Simulation summary

r²SCAN run on HfN (Fm-3m), in shear on (111) along [11-2], other stresses relaxed finished: interatomic distance of the most elongated Hf-N neighbor pair at 0% applied shear strain = 2.261 Å, interatomic distance of the most elongated Hf-N neighbor pair at 1.4% applied shear strain = 2.267 Å, interatomic distance of the most elongated Hf-N neighbor pair at 3.5% applied shear strain = 2.277 Å, interatomic distance of the most elongated Hf-N neighbor pair at 7% applied shear strain = 2.295 Å, interatomic distance of the most elongated Hf-N neighbor pair at 10.5% applied shear strain = 2.316 Å, interatomic distance of the most elongated Hf-N neighbor pair at 14% applied shear strain = 2.339 Å